Compound & Symmetry & Case & Method & Remark & Result \\
\hline
tetragonal P4mm PbTiO3(001) ferroelectric capacitor with Pt(001) electrodes under short-circuit boundary conditions & - & 9 cation planes thick, ending in PbO, fcc Pt strained to fit the film, abrupt single-domain model & r2SCAN+rVV10 & the same calculation in HSE06 missed its lab check; the film is so thin that its interfaces distort its middle & n-type SBH (polarization away from the interface) 1.25 eV; electron barrier height for polarization directed toward the interface 0.99 eV; φ_Bp at the interface where P points from the electrode into the film 0.77 eV; E_F − E_V at the interface that the polarisation points towards 1.03 eV \\
amorphous Ta3N5 & - & reaction Ta-N + HF → Ta-F + H-N of one molecule with one Ta-N bond, at one 1.96 Å bond picked for a low transition state, with the attacked Ta bonded to 5 N, and the leaving N to 3 Ta at angles of 98° and 151° to the bond, before the molecule comes & r2SCAN+rVV10 & a learned potential made the glass & net atomic charge on the attacked Ta (Bader) 2.53 e; Bader charge of the leaving nitrogen -1.54 e \\
F in place of one Ru atom 2.3 Å below the stepped Ru(10-15) surface & - & - & rev-vdW-DF2 & this method missed its lab check on pure metals; metastable, as the impurity lies over 1 eV lower away from the site & substitution energy of F for Ru (F referenced to gas-phase HF minus ½ H2, Ru to solid Ru) 3.93 eV; E_seg (vs. equivalent site 3.9 Å deep, negative when this site is preferred) -0.50 eV \\
H_i in a-InGaZnO4 (quench rate 270 K/ps) & - & N = 168 atoms, sample 5 & DD-PBE0 + transition-state theory with r2SCAN prefactors & a learned potential made the glass; the activation energy is too high, to judge by measurements; the highest saddle's energy is only estimated & activation energy of the defect's diffusivity at charge +1, 100 to 400 °C 0.99 eV; log10 of the diffusion pre-exponential factor D_0 in cm²/s, charge state +1, 100 to 400 °C -1.6 \\
reaction 3 MoCl4(g) + SiHCl3(g) + 7 H2(g) → Mo3Si(s) + 15 HCl(g) & - & - & rev-vdW-DF2 & this method missed its lab check, putting depositions too far uphill & reaction energy (electronic) 2.38 eV; Gibbs reaction energy at 200 °C, all gases at 1 bar each 0.02 eV; Gibbs reaction energy at 300 °C, all gases at 1 bar each -0.48 eV; Gibbs reaction energy at 400 °C, all gases at 1 bar each -0.98 eV \\
SiF4 on Si-terminated NbSi2(10-12) & - & - & rev-vdW-DF2 & - & change in zero-point energy upon adsorption 0.02 eV; sum of net atomic Bader charges over the adsorbate -0.06 e; work function shift on adsorption at 1 adsorbate per 1.53 nm² -0.03 eV; maximum harmonic vibrational wavenumber of the adsorbate 982 cm⁻¹ \\
bcc Mo(110)/B20 PdAl(001) interface & - & written bottom/top, 20:6 surface unit cells matched, mismatch strain up to 0.9%, each crystal twisted by 5° from the previous one (close-packed rows) & RPBE & the same calculation in r2SCAN missed its lab check; an idealized interface & work of adhesion between the lower Mo and the upper PdAl 2.37 J m⁻² \\
wurtzite AlN & P63mc & Zn on Al's site, charge -1, no free-carrier scattering, averaged over directions & PBEsol (partly with r2SCAN force constants) + T-matrix and Boltzmann transport & the same calculation in r2SCAN missed its lab check on dopants that give free carriers; the defect's scattering is probably a little low & lattice thermal conductivity κ_L (300 K, 1e17 defects/cm³) 312 W/(m K); phononic thermal conductivity at room temperature with 1 × 10¹⁸ defects per cubic centimeter 305 W/(m K); κ_ph (T = 300 K, n_def = 1 × 10¹⁹ cm⁻³) 262 W/(m K); lattice contribution to the thermal conductivity at room temperature with 1 × 10²⁰ defects per cm³ 151 W/(m K); lattice thermal conductivity κ_L (300 K, 1e21 defects/cm³) 55.8 W/(m K) \\